Simulation summary

When scandium- and tantalum-doped TiO2 anatase (2 Sc and 2 Ta in place of titanium in 8 formula units) (lowest-energy configuration found, relaxed to zero stress, space group P-1, parent anatase axes with a ≤ b) is calculated with DFT (PBEsol) (remark: not checked against measurements), the unit cell parameter a is 3.847 Å, the lattice parameter b is 3.849 Å, the c is 9.885 Å, the formula-unit volume is 36.59 Å3 and the largest departure of a unit-cell angle from 90° is 0.2 deg.